HgCdS2 (space group I-42d) | r2SCAN+rVV10 | shear modulus: 14.6 GPa | Young's modulus: 40.5 GPa | Poisson ratio: 0.39 | density: 6.19 g/cm³ | hydrostatic bulk modulus: 62.5 GPa | universal anisotropy index: 1.6
SmFeC$_2$ (space group Amm2) | r2SCAN | largest spin moment within a sphere without 4f moments: 1.89 μB
Ni$_6$GaAl$_2$ (space group P-3m1) | r2SCAN | volume: 11.3 Å³ per atom
Y$_4$ScIn$_3$ (space group R-3m) | r2SCAN | states at the Fermi level: 0.73 per eV per atom